Simulation summary

| formula | symmetry | functional | energy of formation [eV/atom] |
|---|---|---|---|
| hexagonal Bi1 Sb1 | P6$_3$mc | AM05 | 0.14 |
| rhombohedral Ga1 O4 Y1 Zn1 | R3m | PBEsol | -2.41 |